With r2SCAN+D3(BJ), we obtain for titanium(I) fluoride (space group R-3m, No. 166) (+2% biaxial (0001) strain at constant perpendicular cell length) a theoretical band gap of 0.00 eV.
With r²SCAN, we obtain for Cs2K2OIBr (space group I4mm) a lowest optical phonon at the zone centre (negative if imaginary) of 32.38 cm⁻¹, a mean electronic relative permittivity of 2.779 and a long-wavelength refractive index (mean over directions) of 1.667.
Calculations on CaBeZnTe₃ (space group P3m1, No. 156) with r²SCAN yield a theoretical band gap of 1.93 eV.
With r2SCAN+rVV10, we obtain for In2GaF5 (space group I4mm) (+2% uniaxial strain along [110]) an energy relative to the unstrained cell of 0.246 meV/atom and a uniaxial stress, positive in tension of 0.215 GPa.
Calculations on CuAl₃ (space group Pm-3n, No. 223) with HSE06 (remark: doubtful: it includes the strain energy of another functional's geometry) yield a formation energy of 0.02 eV/atom.
With r²SCAN, we obtain for Zn₂Al (space group C2/m, No. 12) a density of 5.807 g/cm³, a mean distance to the nearest neighbour of 2.699 Å, a lattice constant a of 9.500 Å, a lattice constant b of 2.699 Å, a lattice constant c of 7.790 Å and a β of the conventional cell of 115.4 °.
Calculations on In₄Al₂AsPSb₄ (space group C2, No. 5) (P = 2 GPa) with SevenNet-l3i5 (machine-learned potential) yield a volume of 30.0 Å³/atom.
With HISS, we obtain for Ni₃In (space group Pm-3m, No. 221) a lowest optical phonon at the zone centre (negative if imaginary) of 147.7 cm⁻¹.